First-principles data

1. fluorite calcium fluoride, defect pair of a Ca-site vacancy and an Y dopant on a Ca site (V_Ca–Y_Ca), in its lowest form at each charge: HSEsol (remark: not checked against measurements) transition level above valence band (0/-1) 1.47 eV, pressure coefficient of the transition level's height above the valence band (0/-1) 31 meV/GPa, pressure coefficient of the transition level's depth below the conduction band (0/-1) 38 meV/GPa
2. amorphous In-Ga-Zn oxide (In:Ga:Zn = 4:2:3), O atom (bonded to 1 In and 2 Ga; 3.34 Å from the defect) at an O vacancy holding one H (charge -1; as H on metal; the missing O was bonded to 2 In and 2 Zn; nearest metals In at 1.7 Å, In at 2.1 Å, Zn at 2.3 Å, Zn at 2.3 Å and In at 3.2 Å): LAK on r2SCAN geometries (remark: such values missed their lab check; a learned potential made the glass; metals trap two of the electrons, and in HSE06 such forms are almost never as stable as charge +1) quadrupole coupling C_Q of ¹⁷O 4.78 MHz
3. substitutional S on an Si site at the coincidence interface between tetragonal MoSi2(110) and Ru(0001), substituting for Si 3.4 Å from the interface plane, one solute atom per 1.24 nm², matched at 7:19 surface cells, rotated by 4.2°, Ru strained by 1.6% and 1.3%: r2SCAN (remark: not checked against measurements; an idealized interface, with no sites tried inside the Ru) segregation energy from a substitutional site in bulk MoSi2 (negative if bound) -0.73 eV
4. amorphous multicomponent oxide with In, Ga and Zn cations in a mole ratio of 5:1:3, Zn atom (bonded to 4 O; 3.86 Å from the defect) at interstitial H (charge +1; as a hydroxyl; nearest metals Zn at 2.4 Å, Ga at 2.4 Å, In at 2.4 Å, In at 2.5 Å and Zn at 2.6 Å): r2SCAN (remark: not checked against measurements; a learned potential made the glass; without the cell's charged background, about 0.2 eV higher per unit of positive charge; with the core hole its sign may differ) initial-state Zn 1s binding-energy shift (relative to its element's mean in the defect-free film) 0.42 eV, initial-state Zn 1s binding-energy shift (relative to the same atom without the defect) 0.04 eV
5. Ir in place of one Ni atom 3.8 Å below the Si-terminated NiSi2(111) surface: rev-vdW-DF2 height of Ir above the clean surface's top atoms -3.78 Å, displacement of Ir from the lattice site 0.03 Å, distance from Ir to the nearest Si 2.43 Å, Bader charge of Ir -2.10 e, largest displacement of a host atom 0.14 Å
6. α-In2Se3-type monolayer GaInSe3 (Se-Ga-Se-In-Se, bottom to top), relaxed from a polar start, fourfold metal below and sixfold above: PBEsol (remark: not checked against measurements) lattice constant 3.914 Å, thickness between its outer atomic planes 6.48 Å, height of the middle anion above the metals' mean 0.317 Å, out-of-plane 2D polarization (positive upward) -11.19 pC/m, electrostatic potential step (vacuum above minus below) -1.263 V
7. first transition state in the aqueous cleavage of the Si-N bond of SiF2-NH in the ring SiF2NH(SiH2NH) (a cluster model of silicon nitride) by water, 3 further explicit waters, in pure water, associative path; at this point: Si-O forms: ωB97M-V/SMD//B3LYP-D4 Si-N Wiberg bond order (bond to the leaving group) 0.75, intrinsic atomic orbital charge on the central Si 1.91 e, intrinsic atomic orbital charge on the leaving N -1.22 e, Si-O Wiberg bond order (forming bond) 0.17
8. amorphous InGaZnO4 cooled from the melt at 3 K/ps, H atom (neighbours In at 1.78 Å (which has 4 O); nearest O at 2.49 and 2.50 Å) at interstitial H (charge -1; as H on metal; nearest metals In at 1.8 Å, Zn at 2.5 Å, Ga at 2.9 Å, In at 3.1 Å and Ga at 3.1 Å): HSE06 on r2SCAN geometries (remark: such values missed their lab check, which had only other elements; a learned potential made the glass; usually not the lowest form at this charge; includes a lasting rearrangement of the glass) quadrupole coupling C_Q of ²H 0.055 MHz, field-gradient asymmetry η 0.08
9. the gas-phase ligand exchange GaH2(C2H5) + SiH4 → GaH3 + SiH3CH2CH3: transition-state theory with Eckart tunneling on r2SCAN-D4//ωB97X-D3(BJ) (remark: not checked against measurements) log10 of the rate constant in cm³ molecule⁻¹ s⁻¹ (100 °C, high-pressure limit) -27.6, log10 of the rate constant in cm³ molecule⁻¹ s⁻¹ (200 °C, high-pressure limit) -24.6, log10 of the rate constant in cm³ molecule⁻¹ s⁻¹ (300 °C, high-pressure limit) -22.7, log10 of the rate constant in cm³ molecule⁻¹ s⁻¹ (400 °C, high-pressure limit) -21.3
10. CHCCH2O* → CHCCHO* + H* on Co(0001): optB88-vdW//rev-vdW-DF2 (remark: not checked against measurements) reaction energy (each species adsorbed separately) -0.08 eV
11. c(4×4)β reconstruction of clean AlAs(001), reaction GaCl(g) → GaCl* (adsorption of a growth species), 1.28 nm² cell: r2SCAN+rVV10 (remark: a bond of the slab itself opens) shortest bond from the adsorbed Ga to the surface's As 2.56 Å, Hirshfeld charge of the adsorbed Ga atom 0.19 e, Hirshfeld charge of the adsorbed Cl atom -0.23 e
12. alpha-alumina, defect pair of a Zn dopant on an Al site and a Ca dopant on an Al site (Zn_Al–Ca_Al), charge -1, spin 1/2, about C1 symmetry, nucleus: O with 3 Al at 1.85 to 1.97 Å, with the most spin: HSE06 principal ¹⁷O hyperfine value (smallest in size) 15.7 MHz, principal ¹⁷O hyperfine value (middle in size) 16.0 MHz, principal ¹⁷O hyperfine value (largest in size) -227 MHz, core-polarization part of the isotropic ¹⁷O hyperfine coupling 68.1 MHz
13. BN [F-43m], Ti on B's site, net spin 1 μB at charge 0 and 2 μB at charge -1: HSE06 mass-weighted displacement ΔQ between the charge states (0/-1) 0.47 amu^½ Å, largest displacement of an atom between the charge states (0/-1) 0.05 Å
14. Ge(100)-(2×1)-H with H–Ge–Ge–H dimers, after uptake of 6.3 O per nm², reaction O(g) → O(surface), 1.28 nm² cell: rev-vdW-DF2//r2SCAN+rVV10 (remark: r2SCAN+rVV10 missed its lab check on metals; a rebuilt layer, which a real surface needn't reach) mean reaction energy (from zero up to this coverage) -5.70 eV
15. ligand-exchange equilibrium [Zr(C2H5NO2)(OH)2(H2O)4]²⁺ + C2H5NO2 ⇌ [Zr(C2H4NO2)(C2H5NO2)(OH)(H2O)3]²⁺ + 2 H2O in water, ligand, in any protonation state: glycinate: ωB97M-V/SMD//B3LYP-D4 with no outer waters (remark: not checked against measurements, and ωB97M-V/SMD's mean absolute error on binding constants is 9.3 log units) log10 of the equilibrium constant at 25 °C 4.7, standard Gibbs energy of reaction at 25 °C -26.8 kJ/mol
16. an As vacancy near the interface of pseudomorphic In0.5Al0.5As on In0.5Ga0.5As(001), 0.7 Å into the In0.5Ga0.5As from interface 1, at a site bonded to 1 Al + 1 Ga + 2 In: HISS (remark: one site in one model; a metastable level in HSE06; the same calculation in HSE06 missed its lab check) transition level above valence band of In0.5Ga0.5As (+3/+2) 0.15 eV
17. a-In-Zn-O (cation ratio In:Zn = 1:1), O atom (bonded to 2 In and 1 Zn; 2.79 Å from the defect) at an O vacancy holding two H (charge 0; as two H on metals; the missing O was bonded to 3 In; nearest metals In at 1.9 Å, In at 2.3 Å, In at 2.4 Å, Zn at 3.2 Å and Zn at 3.3 Å): LAK on r2SCAN geometries (remark: such values missed their lab check; a learned potential made the glass; includes a lasting rearrangement of the glass) quadrupole coupling C_Q of ¹⁷O 4.93 MHz
18. zircon-type ZrSiO4, Ce dopant on a Si site (Ce_Si): HSE06 (remark: the carriers may be the host's own; a charge may not be stable; not checked against measurements) highest stable charge 2 e
19. cobalt monosilicide [No. 198], interstitial I (I_i) diffusion, at rest I takes a site of Si and pushes that atom out: r2SCAN (remark: not checked against measurements; the small cell strains the interstitial, raising its energy; the small cell strains the saddle, raising its energy) migration barrier for diffusion in three dimensions (without zero-point energy) 2.69 eV, migration barrier for diffusion in three dimensions (with zero-point energy) 2.69 eV
20. Br at the coincidence-site interface joining Mo(001) to TiN(001), substituting for Mo 1.5 Å from the interface plane, one solute atom per 0.79 nm², matched at 8:9 surface cells, rotated by 45°, TiN strained by -0.7% and -0.7%: r2SCAN (remark: not checked against measurements; an idealized interface, with no sites tried inside the TiN) segregation energy from a substitutional site in bulk Mo (negative if bound) -2.30 eV
21. a-In-Ga-O (cation ratio In:Ga = 3:1), O atom (of a hydroxyl; neighbours In at 2.19 Å (which has 5 O), In at 2.21 Å (6 O); H at 0.972 Å; 0.97 Å from the defect) at interstitial H (charge +1; as a hydroxyl; nearest metals In at 2.4 Å, In at 2.6 Å, Ga at 2.8 Å, In at 2.8 Å and In at 3.0 Å): HSE06 on r2SCAN geometries (remark: such values missed their lab check; a learned potential made the glass; includes a lasting rearrangement of the glass) quadrupole coupling C_Q of ¹⁷O -5.45 MHz, field-gradient asymmetry η 0.64
22. the reaction Ir(cod)(Cp)* + O* → Ir(cod)* + cyclo[CH(O)CHCHCHCH]* on Ir(211), cod: 1,5-cyclooctadiene: optB88-vdW//rev-vdW-DF2 (remark: this method puts whole depositions too far uphill; an adsorbate's ring lies on the surface, and has nearly left its metal) reaction energy (each species adsorbed separately) -0.92 eV
23. adsorbed Au monomer on clean ZrO2(-111) (monoclinic phase): transition-state theory on HSE06//r2SCAN+rVV10 with r2SCAN+rVV10's prefactor (remark: the same calculation in r2SCAN+rVV10 missed its lab check on barriers) rate per path of hopping in the easiest direction (25 °C) 6.4e+07 s⁻¹, rate per path of hopping in the easiest direction (100 °C) 5.1e+08 s⁻¹, rate per path of hopping in the easiest direction (250 °C) 5.4e+09 s⁻¹, rate per path of hopping in the easiest direction (400 °C) 2e+10 s⁻¹
24. cubic yttrium oxide [No. 206], defect pair of H at an interstitial site and a F dopant on an O site (H_i–F_O), charge -1, spin 1/2, about C1 symmetry, nucleus: Y with 5 O at 2.20 to 2.34 Å and 1 F at 2.35 Å, with the most spin: PBEsol on HSE06 geometries net spin on the atom (in its Voronoi cell) 0.191 electrons
25. zinc telluride, defect pair of H at an interstitial site and a P dopant on a Te site (H_i–P_Te), in its lowest form at each charge: r2SCAN (remark: not checked against measurements) relaxation volume (charge 0) -4.8 Å³, slope of the formation energy with tensile biaxial strain in the (001) plane (charge 0) 14 meV/%, slope of the formation energy with tensile strain under uniaxial stress along [110] (charge 0, minimum over orientations) -2 meV/%, slope of the formation energy with tensile strain under uniaxial stress along [110] (charge 0, maximum over orientations) 15 meV/%
26. gas-phase reaction TaH2F3 + H2 → TaH3F2 + HF: ωB97X-D3(BJ) Ta-H distance (new bond in the first product) 1.73 Å, Ta-H Mayer bond order (new bond in the first product) 0.96, Hirshfeld charge on the Ta in the first product 0.73 e, H-F distance (new bond in the second product) 0.93 Å, H-F Mayer bond order (new bond in the second product) 0.97
27. 2H-molybdenum ditelluride, Rh dopant on a Mo site (Rh_Mo): HSE06 (remark: a further charge may be stable) lowest stable charge -1 e
28. HF2⁻-induced splitting of the Si–Si linkage in SiH(SiH3)(OH)-SiH3 (a molecular model of silicon) in water with NH4⁺ present, 3 further explicit waters, etchant at 1 mol/L, its parts already together, associative path: r2SCAN-D4/SMD//B3LYP-D4 (remark: this method missed its lab check) Gibbs energy barrier at 25 °C (largest rise from the reactants or any minimum reached first) 78.5 kJ/mol, log10 of the Eyring rate per bond in s⁻¹ (25 °C, 1 mol/L of preassociated etchant) -1.0
29. gaseous (CH2SiH3)2, name: 1,4-disilabutane: G0W0@ωB97X-D3(BJ)//ωB97X-D3(BJ) binding energy of occupied level 7 (counted from the highest, with levels of like energy grouped) 15.8 eV, binding energy of occupied level 8 (counted from the highest, with levels of like energy grouped) 17.5 eV, binding energy of occupied level 9 (counted from the highest, with levels of like energy grouped) 17.9 eV
30. tungsten [No. 223], Rh at an interstitial site (Rh_i): optB86b-vdW on r2SCAN geometries (remark: not checked against measurements) solution energy (against bulk Rh) 6.42 eV
31. diffusion of the pair of substitutional P and a vacancy on Ni sites along the coincidence interface of NiAl(110) with Si-terminated 3C-SiC(111), matched at 10:14 surface cells, rotated by 10.9°, SiC strained by 1.4% and -0.6%: RPBE (remark: the same calculation in r2SCAN missed its lab check; an idealized interface) migration barrier (along [001]) 2.79 eV
32. W-O bond breaking by H2O, with assistance from NH3, in the water-solvated WO2(OH)-OWO2OH cluster model of WO3, 3 further explicit waters, etchant at 1 mol/L, hydrolysis: r2SCAN-D4/SMD//B3LYP-D4 (remark: this method missed its lab check; the vibrations don't confirm a saddle; the metal has fewer neighbors than in many solids, so may react far more easily than its film; the metal may hold too few waters; ωB97M-V's barriers on metals are below measured ones; forms with a further bridge, which can be much lower, were left out) Gibbs energy barrier at 25 °C (largest rise from the reactants or any minimum reached first) 43.2 kJ/mol, log10 of the Eyring rate per bond in s⁻¹ (25 °C, 1 mol/L of etchant) 5.2